Calculated properties

* TaCuAl₆ [P4/mmm, #123], Mn dopant on a Cu site (Mn_Cu), 1 out of 4: SCAN+rVV10 D(E) averaged from about 0.4 eV below to about 0.4 eV above E_F 0.457 states/eV per atom
* K₂MgGeS₄ [C2, #5], (100) slab, 7.1 Å thin film: HISS+SOC calculated E_g 4.4 eV
* Ge4SSe3 [Pm], neutral Se interstitial, 32-atom cell, from the pure elements: r²SCAN+rVV10 energy of formation 1.4 eV
* Hf₃MoC₄ [P-1, #2], Si dopant on a C site (Si_C) (next to 5 Hf and 1 Mo), 1 out of 16: HSE06 D(E) averaged from about 0.4 eV below to about 0.4 eV above E_F 0.269 states/eV per atom
* ordered Hg₀.₅Zn₀.₅S [I-42d, #122], Ga dopant on a Zn site (Ga_Zn), 1 out of 8: r2SCAN substitutional energy 0.9 eV
* CsClF₂ [Pnnm, #58]: SCAN+rVV10 (remark: doubtful: it includes the strain energy of another functional's geometry) formation energy from the elements -1.9 eV atom⁻¹
* Rh₇Pd [Fm-3m, #225], Li dopant on a Pd site (Li_Pd), 1 out of 4: OFR2 D(E) averaged from about 0.4 eV below to about 0.4 eV above E_F 1.450 states/eV per atom
* BaAu₂InSn [I-4m2, #119], (100) slab, 4.6 Å thin film: TM work function Φ 3.6 eV
* Cs₂BaCd₂O₄ [C2/m, #12]: LDA calculated minimum direct band gap 1.570 eV
* TlCoBiCl₆ [P312, #149], (11-20) slab, 6.7 Å thin film: HSE06 largest single-site spin moment (m_max) 2.644 μB
* MgZnSiO4 [Pmc21], neutral Si vacancy, 28-atom cell, from the pure elements: r²SCAN+D3(BJ) energy of formation 14.0 eV
* zinc-blende GaP [F-43m], Re substituting for Ga, 1 in 16: PBEsol calculated widest gap in the density of states around E_F 0.635 eV, calculated gap between the highest occupied and lowest unoccupied levels 0.635 eV; vs lab value: undoped GaP (zinc-blende, F-43m): band gap = 2.3 eV (indirect)
* RuPt₁₂Pd₃ [P4/mmm, #123], Ga dopant on a Pt site (Ga_Pt) (site 3 of 5), 1 out of 24: HSE06 (remark: doubtful: it includes the strain energy of another functional's geometry) substitutional energy -2.2 eV
* AlB2-type NbB₂: LDA+SOC D(E) averaged from about 0.4 eV below to about 0.4 eV above E_F 0.331 states/eV per atom
* KTaO3 [Pm-3m], Zn substituting for Ta, 1 in 8: HSE06 calculated widest gap in the density of states around E_F 3.180 eV, calculated gap between the highest occupied and lowest unoccupied levels 0.000 eV; vs lab value: KTaO3 (Pm-3m): band gap = 3.6 eV (n-type)
* Mg₂Pt₃Si [R-3m, #166], neutral Pt on the Mg site (Pt_Mg), supercell of 24 atoms: r2SCAN D(E) averaged from about 0.4 eV below to about 0.4 eV above E_F 0.264 states/eV per atom
* W₂O₃I₂Br₂ [P1, #1]: LDA (remark: doubtful: it includes the strain energy of another functional's geometry) formation energy from the elements -1.5 eV atom⁻¹
* BaLa2Co [R3m], (11-20) surface, 4.1 Å film: r2SCAN calculated E_g 0.0 eV
* Th₃N₄ [R-3m, #166], neutral Th vacancy defect (v_Th) (4-fold site), N-rich case, periodic cell with 28 atoms: MACE-MPA-0 (machine-learned potential) energy of formation 5.3 eV
* Ba₂LaAg₆ [P6/mmm, #191]: r2SCAN formation energy from the elements -0.3 eV atom⁻¹
* RhPd3 [I4/mmm], (100) surface, 7.7 Å film: PBEsol work function Φ 5.3 eV
* ordered Sn₀.₃₇₅Ge₀.₆₂₅Te [Cm, #8]: MS1 (remark: doubtful: the gap is so narrow that the bands may be crossed or inverted) calculated E_g 0.0 eV
* NaAu₃ZrTe₄ [P-43m, #215], neutral Au on the Na site (Au_Na), supercell of 36 atoms: HSE06 calculated widest gap in the density of states around E_F 1.271 eV, calculated gap between the highest occupied and lowest unoccupied levels 1.271 eV
* TaNiGa [P-62m, #189], (10-10) slab, 16.3 Å thin film: HSE06 work function Φ 4.3 eV